DFT results

According to rev-vdW-DF2//r2SCAN+rVV10, CO adsorbed on α-cristobalite SiO2(101) with 4.9 F per nm² (coverage 0.61 per nm², intact) (remark: not checked against measurements) has an adsorption energy (negative if bound) of -0.14 eV.